According to PBE, La2SnS5 in Pbam has a lattice constant a of 7.944 Å, a lattice constant b of 11.36 Å and a lattice constant c of 4.045 Å.
According to PBEsol, a B dopant on a N site (BN) (next to 3 Ti and 3 W) in Ti2TaWN4 in P3m1 (1 out of 16) has a substitution energy of 1.98 eV.
According to LDA, VW3 in Cmmm has a density of states within about 0.2 eV of the Fermi level of 0.491 states/eV per atom and a mean Fermi velocity of 6.163 10⁵ m/s.
At the r²SCAN level, a (0001) film of TaCo3 (around 10 angstroms thick, outermost cobalt swapped out for aluminum) shows a density of states within about 0.2 eV of the Fermi level of 0.357 states/eV per atom, a spin polarisation near the Fermi level of -62.38 % and a largest spin moment on one atom of 0.767 μB.
According to PBEsol, the (11-20) surface of NbCrAlC in P-6m2 (6.0 Å film) has a density of states within about 0.2 eV of the Fermi level of 0.667 states/eV per atom, a spin polarisation near the Fermi level of 11.50 % and a largest spin moment on one atom of 1.638 μB.
At the r²SCAN level, a Zr dopant on a Nb site (ZrNb) in NbCo2Ni in P4/mmm (doped with 25% zirconium) (remark: doubtful: the average over energy may be far from the value at the Fermi level itself, and can even change the other way) shows a spin polarisation near the Fermi level of -68.00 %.
According to PET-MAD-S 1.6 (machine-learned potential), ordered In0.75Ga0.25As in Pm has an energy of formation of -0.37 eV per atom.
According to PBEsol, diamond cubic silicon (001) in Fd-3m (d_slab = 10.9 Å, hydrogen termination) has an ionization potential of 4.99 eV.
At the HSE06 level, a P dopant on an O site (PO) (next to 1 Ga and 3 In) in GaZnInO4 in R3m (1 out of 16) shows a calculated widest gap near the Fermi level of 0.756 eV, a calculated gap between filled and empty levels of 0.000 eV, a net spin moment of the cell of 1 μB and a largest spin moment on one atom of 0.298 μB. Experimentally, undoped GaZnInO4 (phase not stated) has a band gap of 3.4 eV.
According to PBEsol, ordered Ga0.5Al0.5N in R3m has a calculated widest gap near the Fermi level of 2.563 eV and a calculated gap between filled and empty levels of 2.563 eV.
According to mBJ, a Ga dopant on an Al site (GaAl) (site 1 of 4) in ordered AlP0.75Sb0.25 in P1 (1 out of 16) has a calculated widest gap near the Fermi level of 1.341 eV and a calculated gap between filled and empty levels of 1.341 eV.
According to PBE, Cu2AlN2I (100) in I-4m2 (d_slab = 3.8 Å) has a work function of 5.18 eV.
At the LDA level, BaAg2TiSe4 in I222 (remark: doubtful: it includes the strain energy of another functional's geometry) shows an energy of formation of -0.95 eV per atom.
According to PW91, O substituting for Cl (site 2 of 4) in BaMgF2Cl2 in Cm (1 in 8) has a substitution energy of 2.04 eV.
According to MS2, ordered InSe0.5S0.5 (100) in Pmn21 (d_slab = 8.1 Å) has an electron affinity of 4.37 eV.
According to PBEsol, Se (selenium) in Pbam has a lattice constant a of 4.058 Å, a lattice constant b of 7.853 Å, a lattice constant c of 2.778 Å and a density of 5.927 g/cm³. In experiments on Se (hexagonal chains, P3121), the density is 4.81 g/cm³ (298 K).
At the PBE level, Si2CGe (100) in Pmn21 (d_slab = 10.1 Å) shows an ionization potential of 5.00 eV.
At the PBEsol level, K2TaNbO6 in Fm-3m shows a shear modulus (Hill average) of 123.8 GPa, a Young's modulus (Hill average) of 307.1 GPa, an elastic constant C11 of 434.9 GPa, an elastic constant C12 of 78.19 GPa, an elastic constant C44 of 96.63 GPa and a Poisson's ratio (Hill average) of 0.240.
At the PBE0@PBE level, a neutral Si vacancy in chalcopyrite BeSiAs2 in I-42d (32-atom cell) (remark: doubtful: the cell, or its vacuum, may be too small for this result) shows a calculated widest gap near the Fermi level of 2.046 eV and a calculated gap between filled and empty levels of 2.046 eV.
At the rigid-ion Morse (force field) level, Ba2ZrSnO6 in Fm-3m shows a volume of 14.4 Å³ per atom.
At the HSE06@PBE level, a sheet of WMo2S6 shows an electron affinity of 3.71 eV.
According to PBE, ordered CdS0.5Se0.5 in P3m1 has a volume of 27.7 Å³ per atom.
At the PBE level, CuTiSn (10-10) in P63mc (d_slab = 3.8 Å) shows a mean distance to the nearest neighbour of 2.710 Å, a distance between the film's outermost nuclei of 2.811 Å and a shortest distance between two atoms of 2.598 Å.
At the PBE0@PBE level, a sheet of InGaSeTe (remark: doubtful) shows an electron affinity of 3.60 eV.